Computed values

Crystal & Case & Theory & Remark & log10(r/s⁻¹) per free site from the gas at 1 Torr and 200 °C & log10(r/s⁻¹) per free site from the gas at 1 Torr and 300 °C & log10(r/s⁻¹) per free site from the gas at 1 Torr and 400 °C & log10 of the rate constant (s⁻¹) for reaction from the adsorbed state at 100 °C & log10 of the rate constant (s⁻¹) for reaction from the adsorbed state at 200 °C & log10 of the rate constant (s⁻¹) for reaction from the adsorbed state at 300 °C \\
\hline
α-cristobalite SiO2(101) with 4.9 single silanols per nm² & reaction O-GaCl2* + H2O → O-GaCl(OH)* + HCl (co-reactant's ligand exchange; following O-H* + GaCl3 → O-GaCl2* + HCl; the grafted Ga is bonded to one O and one OH of the surface), 1.63 nm² cell & transition-state theory on r2SCAN+rVV10 & this method missed its lab check on barriers; a higher saddle may lie on the way & -2.6 & -1.8 & -1.3 & -5.3 & -1.5 & 1.0 \\